Task: estimate the rev-vdW-DF2 result for Ge₃S₂Se₄ (#164).
Answer: calculated Eg 0.00 eV